Simulation summary

When SrScAgSSe2 (space group Cmcm) is calculated with PET-OMat-S (machine-learned potential), the volume is 23.3 Å³ per atom.